DFT results

BaAs2O6 (P-31m, no. 162), wavelength: 193, thickness: 2000, diameter: 80, bias: 5, gap: HSE06, bands: semilocal; HSE06, with r2SCAN's spin-orbit correction; calculated photodiode E_g: 5.59 eV